Computed values

formula	symmetry	method	result
NiFe2Ti3(PO4)6	P1	r2SCAN+U shifted to the HSE06 gap	long-wavelength limit of the optical refractive index n_∞ 1.86; electronic dielectric constant 3.46; n at 589 nm 1.93; zero-frequency electronic birefringence Δn(0) 0.040; birefringence (λ = 589 nm) 0.064; direct absorption onset at α = 1 μm⁻¹ 2.42 eV
KScH2As2O8	C2/c	r2SCAN shifted to the HSE06 gap	long-wavelength limit of the optical refractive index n_∞ 1.64; electronic dielectric constant 2.68; n at 589 nm 1.65; zero-frequency electronic birefringence Δn(0) 0.055; birefringence (λ = 589 nm) 0.057; Abbe no. 52
Rb2Sc2ZrTe6	C2/m	r2SCAN shifted to the HSE06 gap + spin-orbit coupling	long-wavelength limit of the optical refractive index n_∞ 2.87; electronic dielectric constant 8.26; n at 589 nm 3.28; zero-frequency electronic birefringence Δn(0) 0.526; birefringence (λ = 589 nm) 0.558; direct absorption onset at α = 1 μm⁻¹ 1.22 eV
MgV4O8	Pm	r2SCAN+U shifted to the HSE06 gap	long-wavelength limit of the optical refractive index n_∞ 2.58; electronic dielectric constant 6.64; n at 589 nm 2.99; zero-frequency electronic birefringence Δn(0) 0.549; birefringence (λ = 589 nm) 1.111; direct absorption onset at α = 1 μm⁻¹ 1.48 eV
RbLiPa2S5	I4/mcm	r2SCAN shifted to the HSE06 gap	long-wavelength limit of the optical refractive index n_∞ 3.36; electronic dielectric constant 11.3; n at 589 nm 2.06; zero-frequency electronic birefringence Δn(0) 1.327; birefringence (λ = 589 nm) 0.680; direct absorption onset at α = 1 μm⁻¹ 0.84 eV
Ba2SmMoO6	P-1	r2SCAN+U shifted to the HSE06 gap	long-wavelength limit of the optical refractive index n_∞ 2.20; electronic dielectric constant 4.85; n at 589 nm 2.28; zero-frequency electronic birefringence Δn(0) 0.055; birefringence (λ = 589 nm) 0.052; direct absorption onset at α = 1 μm⁻¹ 3.07 eV
Na5ErMo4O16	I41/a	r2SCAN shifted to the HSE06 gap	long-wavelength limit of the optical refractive index n_∞ 1.91; electronic dielectric constant 3.63; n at 589 nm 1.95; zero-frequency electronic birefringence Δn(0) 0.002; birefringence (λ = 589 nm) 0.003; Abbe no. 30
CaFe2O4-type strontium yttrium oxide	-	r2SCAN shifted to the HSE06 gap	long-wavelength limit of the optical refractive index n_∞ 1.91; electronic dielectric constant 3.63; n at 589 nm 1.94; zero-frequency electronic birefringence Δn(0) 0.034; birefringence (λ = 589 nm) 0.036; Abbe no. 45